[r2SCAN ΔSCF on r2SCAN+rVV10 geometries] Ru(0001)-(1×1)-H with H in all fcc hollows, C atom (in CH4, which has no bond to the surface; bonded to 4 H) of reacted AlMe2(OiPr) (split into C4H10AlO (on Ru) and CH4 (with H from the slab, with no bond to the surface)), coverage 0.99 per nm² (remark: not checked against measurements; other products may be lower): initial-state part of the C 1s shift (relative to C bonded to 3 H and Al in gaseous AlMe2(OiPr), after adding the adsorbate-free surface's work function) = 0.91 eV